Simulation summary

formula  symmetry  functional  calculated electronic band gap [eV]
HfV2O6  Pbcn  r2SCANh  1.47